Calculated properties

According to DD-PBE0, a-InGaZnO (In:Ga:Zn = 1:4:1) with one O atom replaced by N (at an O site originally bonded to Ga at 1.82 Å, Ga at 2.03 Å, Ga at 2.18 Å, In at 2.34 Å) (remark: a learned potential made the glass; not checked against measurements, and a related check on crystals missed; a single hole may be bound too weakly; one site in one model) has a U_eff of -0.01 eV.